β-Si3N4(0001) with 6.0 NH2 and 6.0 NH per nm², band of the rock of NH2 bonded to Si (mixed with the Si-N stretch of NH2 bonded to Si; one mode per cell) at the reacting site after the step N-MoCl4* + NH3 → N-MoCl3(NH2)* + HCl (earlier: MoCl5 binds at N-H and loses Cl as HCl; one surface proton had also moved), 1.5 nm² cell by PBEsol (remark: not checked against measurements; the product may have lower forms) -> infrared intensity per cell for polarization perpendicular to the surface 10 km/mol
hydroxylated (001) face of monoclinic-phase ZrO2 with bridge-bonded OH at an areal density of 7.5 nm⁻², band of the bend of OH bonded to two Zr (the 2nd highest in wavenumber of 4 such; one mode per cell) at the reacting site after the step O-H* + MoO2Cl2 → O-MoO2Cl* + HCl, 1.1 nm² cell by rev-vdW-DF2 (remark: not checked against measurements; the product may have lower forms) -> infrared intensity per cell for polarization perpendicular to the surface 0.5 km/mol
otherwise H-terminated Si(001)-2×1, band of the Si-Cl stretch of Cl bonded to Si (mixed with the antisymmetric Si-C stretch of C bonded to four Si; 2 modes per cell) at the reacting site after the step SiH2Cl2(g) → SiH2Cl* + Cl* (at the two atoms of one dimer (bare Si and bare C)), 2.4 nm² cell by PBEsol (remark: not checked against measurements; the product may have lower forms; less sure, as it couples to atoms that were held) -> infrared intensity per cell for polarization perpendicular to the surface 20 km/mol
bare germanium (001) surface with a 2×1 reconstruction, band of the Ge-Si stretch of SiH2 bonded to C and Ge (one mode per cell) at the reacting site after the step SiH3CH3(g) → SiH2CH3* + H* (at the two atoms of one dimer (bare Ge and bare Ge)), 2.6 nm² cell by PBEsol (remark: not checked against measurements; the product may have lower forms) -> infrared intensity per cell for polarization perpendicular to the surface 0.0 km/mol